Crystal  Symmetry  Functional  Remark  Result
Rb₂NaInCl₄  P2/m  DFT-PBEsol  -  hole conductivity effective mass (directional harmonic mean) 1.378 m_0; G_Hill 8.41 GPa; isotropic Young's modulus in the Voigt–Reuss–Hill (VRH) scheme 22.09 GPa; Poisson's ratio (Hill) 0.313; longitudinal wave speed cL in a polycrystal 3.187 km s⁻¹
Ca₂AsP₇  P1  TM  -  hole conductivity effective mass (directional harmonic mean) 0.596 m_0
cesium tantalate  Cmmm  DFT (LDA)  -  hole conductivity effective mass (directional harmonic mean) 1.885 m_0
NaMgAsO₄  I4̄  DFT (r2SCAN)  doubtful  hole conductivity effective mass (directional harmonic mean) 6.056 m_0
Ga3BN2P2  P-4m2  DFT (r2SCAN)  doubtful  hole conductivity effective mass (directional harmonic mean) 0.283 m_0
SnHfSi₂O₈  P2/m  DFT (r2SCAN)  -  hole conductivity effective mass (directional harmonic mean) 1.504 m_0
MgHgSn2P4  I-4  DFT (r2SCAN)  doubtful: two programs disagree under PBEsol  hole conductivity effective mass (directional harmonic mean) 0.239 m_0
ZrPt₂Se₅Te  Cm  r²SCAN+D3(BJ)  doubtful  hole conductivity effective mass (directional harmonic mean) 0.758 m_0